[DFT (r2SCAN)] CdMg₂Rb₃F₉ in P3̄m1: electric field gradient V_zz at Mg = 0.084 ×10²¹ V/m², electric field gradient asymmetry η at the magnesium nucleus = 0.00, magnitude of C_Q(Mg) = 0.404 MHz, highest pure quadrupole resonance frequency of magnesium = 0.121 MHz, electric field gradient V_zz at Cd = -1.40 ×10²¹ V/m², electric field gradient asymmetry η at the cadmium nucleus = 0.00
[DFT (r2SCAN)] Zn₃RhMg₂ in R3̄m: electric field gradient V_zz at Mg = 0.99 ×10²¹ V/m², electric field gradient asymmetry η at the magnesium nucleus = 0.00, magnitude of C_Q(Mg) = 4.75 MHz, highest pure quadrupole resonance frequency of magnesium = 1.43 MHz, electric field gradient V_zz at Rh = -3.91 ×10²¹ V/m², electric field gradient asymmetry η at the rhodium nucleus = 0.00
[DFT (r2SCAN)] Ga₂Co₂La in I4/mmm: electric field gradient V_zz at La = -11.4 ×10²¹ V/m², electric field gradient asymmetry η at the lanthanum nucleus = 0.00, magnitude of C_Q(La) = 57.0 MHz, highest pure quadrupole resonance frequency of lanthanum = 12.2 MHz, electric field gradient V_zz at Co = 0.75 ×10²¹ V/m², electric field gradient asymmetry η at the cobalt nucleus = 0.00
[DFT (r2SCAN)] Zn₁₂Sc in I4/mmm: electric field gradient V_zz at Sc = 0.33 ×10²¹ V/m², electric field gradient asymmetry η at the scandium nucleus = 0.00, magnitude of C_Q(Sc) = 1.78 MHz, highest pure quadrupole resonance frequency of scandium = 0.381 MHz
[DFT (r2SCAN)] Zn₂Ca₆N in Fm3̄m: electric field gradient V_zz at Ca = -3.74 ×10²¹ V/m², electric field gradient asymmetry η at the calcium nucleus = 0.00, magnitude of C_Q(Ca) = 3.69 MHz, highest pure quadrupole resonance frequency of calcium = 0.791 MHz, electric field gradient V_zz at Zn = 0.00 ×10²¹ V/m², electric field gradient V_zz at N = 0.00 ×10²¹ V/m²
[DFT (r2SCAN)] CsHf₂As₃O₁₂ in R3̄c: electric field gradient V_zz at Cs = -11.7 ×10²¹ V/m², electric field gradient asymmetry η at the cesium nucleus = 0.00, magnitude of C_Q(Cs) = 0.970 MHz, highest pure quadrupole resonance frequency of cesium = 0.208 MHz, electric field gradient V_zz at Hf = -6.48 ×10²¹ V/m², electric field gradient asymmetry η at the hafnium nucleus = 0.00
[DFT (r2SCAN)] GaY₂CaO in P4/mmm: electric field gradient V_zz at Ca = -2.40 ×10²¹ V/m², electric field gradient asymmetry η at the calcium nucleus = 0.00, magnitude of C_Q(Ca) = 2.37 MHz, highest pure quadrupole resonance frequency of calcium = 0.507 MHz, electric field gradient V_zz at Y = -5.65 ×10²¹ V/m², electric field gradient asymmetry η at the yttrium nucleus = 0.80
[r2SCAN+U] FeLi₄O₄ in P1̄: electric field gradient V_zz at Fe = 4.26 ×10²¹ V/m², electric field gradient asymmetry η at the iron nucleus = 0.67